We ran r²SCAN on LaFeGe$_3$(100) (I4mm) (8.6-Å-thick slab) and found that its total magnetic moment per atom is 0.31 μ_B/atom.
We ran HISS on FeCoNi$_4$(110) (Pmm2) (6.0-Å-thick slab) and found that its total magnetic moment per atom is 1.44 μ_B/atom.
We ran HSE06+D3(BJ) on a nanosheet of VSn$_3$SSe$_7$ (Pm) (2-layer-thick film) and found that its total magnetic moment per atom is 0.08 μ_B/atom.
We ran rev-vdW-DF2 on VMoS$_2$Se$_2$ (Cm) and found that its total magnetic moment per atom is 0.13 μ_B/atom.
We ran LDA on Fe$_2$CuAl$_3$ (P4/mmm) and found that its total magnetic moment per atom is 0.07 μ_B/atom.
When C15b HfNi$_5$ is calculated with r²SCAN, the total magnetic moment per atom is 0.25 μ_B/atom.
In experiments on ScCo2Sn (Fm-3m), the saturation moment per atom is 0.255 μB (at 4.2 or 5 K). We ran r²SCAN on ScCo$_2$Sn (P4/mmm) and found that its total magnetic moment per atom is 0.25 μ_B/atom.
We ran r²SCAN on a thin film exposing the (001) face of Co$_2$Pt (roughly 11 Å in thickness, outermost Co sites occupied by Fe) and found that its total magnetic moment per atom is 1.60 μ_B/atom.
When MnFe$_5$Al$_6$(010) (Cmmm) (6.1-Å-thick slab) is calculated with PBEsol, the total magnetic moment per atom is 0.87 μ_B/atom.
When the (110) surface of TiMnCoGe (F-43m) (8.1 Å film) is calculated with WC, the total magnetic moment per atom is 0.35 μ_B/atom.
We ran HSE06 on a (100) film of FeSb2O6 (about 9 Å thick, with Se for the outermost O) and found that its total magnetic moment per atom is 0.44 μ_B/atom.
We ran vdW-DF on MnSnS3 (P21/m) and found that its total magnetic moment per atom is 0.83 μ_B/atom.
When Ni$_5$Cu(101) (P4/mmm) (4.8-Å-thick slab) is calculated with LDA, the total magnetic moment per atom is 0.54 μ_B/atom.
When InCrO$_3$(10$\bar{1}$1) (R$\bar{3}$) (8.6-Å-thick slab) is calculated with mBEEF, the total magnetic moment per atom is 0.40 μ_B/atom.
We ran r²SCAN on the (11-20) surface of NiAgCu3 (R3m) (3.9 Å film) and found that its total magnetic moment per atom is 0.15 μ_B/atom.
When PdNi(11$\bar{2}$0) (P3m1) (7.9-Å-thick slab) is calculated with PBEsol, the total magnetic moment per atom is 0.53 μ_B/atom.
We ran optPBE-vdW on RuCoNi$_2$(10$\bar{1}$0) (R$\bar{3}$m) (6.6-Å-thick slab) and found that its total magnetic moment per atom is 0.69 μ_B/atom.
When PbMn$_2$Cl$_6$ (P$\bar{3}$1m) is calculated with r²SCAN, the total magnetic moment per atom is 1.11 μ_B/atom.
We ran r²SCAN on SrCrNiP$_2$(100) (I$\bar{4}$m2) (15.2-Å-thick slab) and found that its total magnetic moment per atom is 0.43 μ_B/atom.
We ran rVV10+SOC on Li2UBr6 (P-31c, trigonal) (remark: not the ground state) and found that its total magnetic moment per atom is 0.20 μ_B/atom.
We ran PBEsol on Pt$_2$Ni$_3$(110) (I4/mmm) (3.8-Å-thick slab) and found that its total magnetic moment per atom is 0.56 μ_B/atom.
When scheelite-type praseodymium(III) arsenate(001) (5.7-Å-thick slab) is calculated with PBEsol, the total magnetic moment per atom is 0.33 μ_B/atom.
When Eu$_2$O$_2$S (P$\bar{3}$m1) is calculated with LDA, the total magnetic moment per atom is 2.40 μ_B/atom.
When NaCeSe2 (R-3m) is calculated with HSE06, the total magnetic moment per atom is 0.25 μ_B/atom.